Within HSE06 (partly with r²SCAN force constants) + T-matrix and Boltzmann transport, the point defect In_Si in beta-silicon carbide (q = -1, no scattering by free electrons or holes) (remark: the same calculation in r2SCAN missed its lab check on dopants that give free carriers; the defect's scattering is probably a little low; may not be converged in the phonon mesh; from a small supercell, whose images affect the defect strongly) is found to have a number density of defects degrading the 300 K lattice thermal conductivity by 10% of 1.6e+18 cm⁻³ and a number density of defects degrading the 300 K lattice thermal conductivity by 50% of 5.2e+19 cm⁻³.